Compound, Symmetry, Case, Theory, Typical Ta–Ta nearest-neighbor distance [Å], Typical nearest-neighbor distance from Ta to Mo [Å], Typical Mo–Mo nearest-neighbor distance [Å]
molybdenum, "Im-3m, #229", "random substitution of molybdenum by tantalum, concentration of 25.0 per 100 host sites", DFT (PBEsol), 2.77, 2.71, 2.69